Q: What does r2SCAN meta-GGA give for V_O–S complex near the a-SiO2/a-InGaZnO4 interface, model 2 (1.7 Å into the amorphous SiO2 from interface 1) (remark: one site in one model; a metastable level in HSE06; the same calculation in HSE06 missed its lab check)?
A: The ε(+2/+1) − E_VBM, a-InGaZnO4 is 1.02 eV and the ε(+1/0) − E_VBM, a-InGaZnO4 is 0.13 eV.

Q: What does r2SCAN meta-GGA give for O vacancy in the vicinity of the a-InGaZnO4/a-Al2O3 interface (2.0 Å into the amorphous Al2O3 from interface 1) (remark: one site in one model; one charge is only metastable; a lower structure may be missing; the same calculation in HSE06 missed its lab check)?
A: The ε(+2/+1) − E_VBM, a-InGaZnO4 is 2.47 eV and the ε(+2/0) − E_VBM, a-InGaZnO4 is 2.01 eV.

Q: What does r2SCAN meta-GGA give for O vacancy in the vicinity of the a-InGaZnO4/a-HfO2 interface (6.4 Å into the amorphous InGaZnO4 from interface 1, at a site bonded to 1 Ga + 2 In + 1 Zn) (remark: one site in one model; one charge is only metastable; the glass itself may hold the carrier; the defect moves or rebonds away from this site; not converged with the cell's size; a lower structure may be missing; the same calculation in HSE06 missed its lab check)?
A: The ε(+2/0) − E_VBM, a-InGaZnO4 is 2.38 eV.